* GdV2O4 (space group I41/amd): DFT (r2SCAN) (remark: the magnetic order is undecided) maximum atomic magnetic moment μ_max 6.82 Bohr magnetons, magnetization 0.00 T, abs((N_↑ − N_↓)/(N_↑ + N_↓)) at E_F 0.00 %, min(E_non-FM) − E_FM -63 meV per magnetic atom
* La3YO6 (space group R-3), Fe substitutional on Y (Fe(Y)): the study of a defect (r2SCAN, against HSE06's band edges) energy of formation of the defect with the Fermi energy at the gap centre, in the growth limit that favours it 1.07 eV
* VP4 (space group C2/c): DFT (r2SCAN) calculated band gap 0.3 eV
* HfTi5C3 (space group C2/m): DFT (r2SCAN) heat of formation -0.7 eV/atom
* K4BaI6 (space group R-3c): r2SCAN+rVV10 crystallographic density D_x 3.55 g/cm3, ΔE vs. competing phases 72 meV atom⁻¹, cohesive energy of the solid 3.06 eV/atom
* Mg(NO3)2 (space group Pa-3): DFT (r2SCAN) heat of formation -0.9 eV/atom [expt.: formation enthalpy -188.97 kcal/mol (298 K)]
* rock salt ZnS(3 1 1) surface (space group Fm-3m): DFT (r2SCAN) specific surface energy 0.2 J m-2
* CrTaO4 (space group I41md): DFT (r2SCAN) maximum atomic magnetic moment μ_max 2.40 Bohr magnetons, magnetization 0.00 T, min(E_non-FM) − E_FM -3 meV per magnetic atom
* NiRh3 (space group I4/mmm): DFT (PBEsol) incompressibility 271 GPa
* CsSc3Te4 (space group P63/mmc): r2SCAN+rVV10 heat of formation -1.4 eV/atom
* Ca2Ge(0 0 1) surface (space group Pnma): r2SCAN+rVV10 specific surface energy 0.8 J m-2
* MgRh31 (space group Pm-3m): DFT (r2SCAN) net magnetic moment μ 0.0 μB/atom
* ordered Mg0.5Zn0.5S (space group P-4m2): r2SCAN+U, scaled to measurement Mn²⁺ luminescence energy from r2SCAN+U 2.25 eV
* Hf2AlN MAX phase, interstitial Ru atom (Ru(i)): DFT (r2SCAN) (remark: with the framework broken) binding energy of a single interstitial Ru atom 0.10 eV
* V6C5 (space group P3112): DFT (PBEsol) heat of formation -0.6 eV/atom
* Hf5Ga2C3 (space group R-3m), no spin: DFT (r2SCAN) calculated band gap 0.0 eV